{"formula": "ordered Ga0.75Al0.25As", "sg": "Pm", "case": "+2% equibiaxial strain in (001)", "xc": "DFT (PBEsol)", "first-shell Ga bond distance (max.) [Å]": 2.497, "relative change in the (001) interplanar spacing [%]": -0.838}
{"formula": "Al2Ga2SbPAs2", "sg": "Aem2", "case": "-1.5% equibiaxial strain in (010)", "xc": "r2SCAN meta-GGA", "first-shell Ga bond distance (max.) [Å]": 2.582, "relative change in the (010) interplanar spacing [%]": 0.892}
{"formula": "Ga2InP2As", "sg": "Imm2", "xc": "DFT (PBEsol)", "first-shell Ga bond distance (max.) [Å]": 2.440}
{"formula": "ordered In0.25Ga0.75N", "sg": "Pm", "case": "-2% uniaxial strain parallel to [010]", "xc": "DFT (PBE)", "first-shell Ga bond distance (max.) [Å]": 2.018, "mean strain normal to the load axis [%]": 0.477}
{"formula": "GaB2N2P", "sg": "Cm", "case": "at 15 GPa", "xc": "rev-vdW-DF2", "first-shell Ga bond distance (max.) [Å]": 1.818, "volume change [%]": -18.41}
{"formula": "AlGa5P3As3", "sg": "Pmm2", "case": "-1% uniaxial strain parallel to [001]", "xc": "DFT (PBEsol)", "first-shell Ga bond distance (max.) [Å]": 2.433, "mean strain normal to the load axis [%]": 0.318}
{"formula": "Ga2AlSb3", "sg": "Imm2", "case": "at 1.5 GPa", "xc": "DFT (PBE)", "first-shell Ga bond distance (max.) [Å]": 2.666, "volume change [%]": -2.940}
{"formula": "PtRu2GaAl2 intermetallic", "sg": "Cmmm", "case": "at 5 gigapascals", "xc": "DFT (PBE)", "first-shell Ga bond distance (max.) [Å]": 2.608, "volume change [%]": -2.325}
{"formula": "LiGaCl4 (lithium gallium chloride)", "sg": "C2/m", "case": "+1.5% uniaxial strain parallel to [010]", "xc": "PBE+D3(BJ)", "first-shell Ga bond distance (max.) [Å]": 2.471, "mean strain normal to the load axis [%]": -0.350}
{"formula": "In2AlGaO6 (indium aluminum gallium oxide)", "sg": "Cm", "case": "+3% equibiaxial strain in (100)", "xc": "DFT (PBEsol)", "first-shell Ga bond distance (max.) [Å]": 1.923, "relative change in the (100) interplanar spacing [%]": -2.494}
{"formula": "HgZnGaSb2 (mercury zinc gallium antimonide)", "sg": "P2/m", "case": "at 8 gigapascals", "xc": "DFT (PBE)", "first-shell Ga bond distance (max.) [Å]": 3.011, "volume change [%]": -14.47}
{"formula": "Zn3Ga", "sg": "Immm", "case": "-1% biaxial strain in the (001) plane", "xc": "DFT (PBE)", "first-shell Ga bond distance (max.) [Å]": 2.979, "relative change in the (001) interplanar spacing [%]": 1.137}
{"formula": "In2AuGaP4", "sg": "Pmm2", "case": "-2.4% biaxial strain in the (100) plane", "xc": "DFT (PBEsol)", "first-shell Ga bond distance (max.) [Å]": 2.395, "relative change in the (100) interplanar spacing [%]": 2.477}
{"formula": "InGa3Al2N6", "sg": "Cm", "case": "+2% biaxial strain in the (001) plane", "xc": "r2SCAN meta-GGA", "first-shell Ga bond distance (max.) [Å]": 2.027, "relative change in the (001) interplanar spacing [%]": -1.121}
{"formula": "Ga4PAsSb2", "sg": "P1", "case": "+1.5% uniaxial strain along [100]", "xc": "DFT (PBE)", "first-shell Ga bond distance (max.) [Å]": 2.717, "mean strain normal to the load axis [%]": -0.327}
{"formula": "Al2Ga2GeO8", "sg": "C2/m", "case": "+1% uniaxial strain parallel to [001]", "xc": "DFT (PBEsol)", "first-shell Ga bond distance (max.) [Å]": 1.880, "mean strain normal to the load axis [%]": -0.361}
{"formula": "In2GaN3 (indium gallium nitride)", "sg": "Cm", "case": "+1.2% uniaxial strain parallel to [001]", "xc": "DFT (PBE)", "first-shell Ga bond distance (max.) [Å]": 2.045, "mean strain normal to the load axis [%]": -0.360}
{"formula": "ordered Ga1.5Al0.5O3", "sg": "Cm", "case": "+3% uniaxial strain parallel to [001]", "xc": "DFT (PBEsol)", "first-shell Ga bond distance (max.) [Å]": 2.109, "mean strain normal to the load axis [%]": -1.014}
{"formula": "ordered GaTe0.5Se0.5", "sg": "Fmmm", "case": "+1% equibiaxial strain in (001)", "xc": "DFT (PBE)", "first-shell Ga bond distance (max.) [Å]": 3.425, "relative change in the (001) interplanar spacing [%]": -0.539}
{"formula": "Ag5CuGaSn", "sg": "Pmm2", "case": "-0.75% uniaxial strain along [100]", "xc": "DFT (PBE)", "first-shell Ga bond distance (max.) [Å]": 2.998, "mean strain normal to the load axis [%]": 0.284}
{"formula": "GaAlSb2", "sg": "Pm", "case": "-0.8% uniaxial strain along [010]", "xc": "DFT (PBEsol)", "first-shell Ga bond distance (max.) [Å]": 2.657, "mean strain normal to the load axis [%]": 0.201}
{"formula": "Ga2Ag2SeS3", "sg": "P1", "xc": "DFT (PBEsol)", "first-shell Ga bond distance (max.) [Å]": 2.564}
{"formula": "LaPdGa2 intermetallic", "sg": "Cmmm", "case": "-3% uniaxial strain parallel to [001]", "xc": "DFT (PBE)", "first-shell Ga bond distance (max.) [Å]": 2.633, "mean strain normal to the load axis [%]": 0.979}
{"formula": "InGa2N3 (indium gallium nitride)", "sg": "Cmc21", "case": "-1.5% uniaxial strain parallel to [100]", "xc": "DFT (PBEsol)", "first-shell Ga bond distance (max.) [Å]": 1.973}
{"formula": "Ga6PAs5", "sg": "Cm", "case": "-2.25% biaxial strain in the (001) plane", "xc": "DFT (PBE)", "first-shell Ga bond distance (max.) [Å]": 2.486, "relative change in the (001) interplanar spacing [%]": 0.970}
{"formula": "In2Ga3P2As3", "sg": "Imm2", "case": "at 1 GPa", "xc": "DFT (PBEsol)", "first-shell Ga bond distance (max.) [Å]": 2.452, "volume change [%]": -1.400}
{"formula": "Ga6SeS5", "sg": "Cm", "case": "+2% equibiaxial strain in (100)", "xc": "PBE+D3(BJ)", "first-shell Ga bond distance (max.) [Å]": 2.470, "relative change in the (100) interplanar spacing [%]": -1.572}
{"formula": "Fe2GaAs (iron gallium arsenide)", "sg": "P21", "case": "-1% equibiaxial strain in (001)", "xc": "DFT-LDA", "first-shell Ga bond distance (max.) [Å]": 2.869, "relative change in the (001) interplanar spacing [%]": 1.033}
{"formula": "Sc2InGaN4 (scandium indium gallium nitride)", "sg": "Pmm2", "xc": "DFT (PBE)", "first-shell Ga bond distance (max.) [Å]": 2.277}
{"formula": "In2GaAlN4", "sg": "Cm", "case": "-1% uniaxial strain along [100]", "xc": "DFT (PBE)", "first-shell Ga bond distance (max.) [Å]": 2.027, "mean strain normal to the load axis [%]": 0.270}
{"formula": "Ga3Al3NAs5", "sg": "Pmm2", "xc": "DFT (PBE)", "first-shell Ga bond distance (max.) [Å]": 2.460}
{"formula": "Ga2Al5As7 (gallium aluminum arsenide)", "sg": "C2", "case": "-3% equibiaxial strain in (100)", "xc": "DFT (PBEsol)", "first-shell Ga bond distance (max.) [Å]": 2.449, "relative change in the (100) interplanar spacing [%]": 2.719}